Calculated properties

[r2SCAN+rVV10] tantalum fluoride TaF5 in P21/c, #14: ΔE_hull = 76 meV/atom, cohesive energy (E_coh) = 5.54 eV per atom, calculated density = 5.54 g/cm^3, E_form (SOC) = -3.409 eV per atom [experiment: TaF5 (monoclinic, C2/m): density 5 g/cm³ (298 K), formation enthalpy -1904 kJ/mol, or -3.289 eV/atom]
[r2SCAN] lanthanum ruthenium germanide LaRu4Ge6 in I-42m, #121: real part of the dielectric function at 633 nm = 16, imaginary part of the relative permittivity at 633 nm = 14
[r2SCAN+rVV10] Rb2PbGeBr6 in P21/c, #14: number of electrons in occupied 4p states per Rb atom = 6.0, barycentre of the filled part of the Rb 4p band referenced to the valence band edge Ev = -10.55 eV, number of electrons in occupied 6s states per Pb atom = 1.9, barycentre of the filled part of the Pb 6s band referenced to the valence band edge Ev = -7.47 eV, number of electrons in occupied 6p states per Pb atom = 1.4, number of electrons in occupied 4s states per Ge atom = 1.9
[r2SCAN] silver bismuth zinc fluoride Ag2BiZnF8 in P2/m, #10: average Bader volume per Ag atom = 16.8 Å3, average Bader volume per Bi atom = 17.3 Å3, average Bader volume per Zn atom = 9.0 Å3, average Bader volume per F atom = 13.6 Å3
[r2SCAN+rVV10] ScHCl in R-3m, #166: C11 = 121 GPa, C12 = 41.4 GPa, C13 = 11.6 GPa, C33 = 46.7 GPa, C44 = 11.4 GPa, C14 = 4.7 GPa
[r2SCAN] LaRhCuGa2 in I-4m2: average Bader volume per La atom = 22.0 Å3, average Bader volume per Rh atom = 21.2 Å3, average Bader volume per Cu atom = 15.9 Å3, average Bader volume per Ga atom = 17.4 Å3
[r2SCAN] Ca2ZnSn in P21/m: Drude plasma energy ħΩ_p = 0.54 eV, root-mean-square Fermi velocity = 2.51 ×10⁵ m/s, bulk resistivity × electron mean free path = 476 ×10⁻¹⁶ Ω m², ωp,min = 0.30 eV, maximum plasma frequency = 0.71 eV, resistivity × MFP along the best axis = 329 ×10⁻¹⁶ Ω m²
[r2SCAN] V2Pd5Pt5 in C2/m: Drude plasma energy ħΩ_p = 2.27 eV, root-mean-square Fermi velocity = 1.69 ×10⁵ m/s, bulk resistivity × electron mean free path = 18.2 ×10⁻¹⁶ Ω m², ωp,min = 1.97 eV, maximum plasma frequency = 2.49 eV, resistivity × MFP along the best axis = 16.1 ×10⁻¹⁶ Ω m²